DFT results

C$_3$Cl$_4$Se$_2$ (P2$_1$/m, #11), Cl$_{\mathrm{Se}}^{0}$, 36-atom supercell by r2SCAN+D3(BJ) -> total magnetic moment per cell 1 μB, maximum atom-resolved spin moment 0.208 μB
As$_3$CrMoP (Cm, #8) by HSEsol -> atomic volume 14.6 Å³/atom
IO$_3$Se$_8$Te$_3$ (P1, #1), distant dopant pair by N12 (remark: doubtful: it includes the strain energy of another functional's geometry) -> defect pairing energy (negative when pairing is favourable) -0.157 eV
CaO$_4$Pu (R-3m, #166) by SevenNet-l3i5 (machine-learned potential) -> atomic volume 12.9 Å³/atom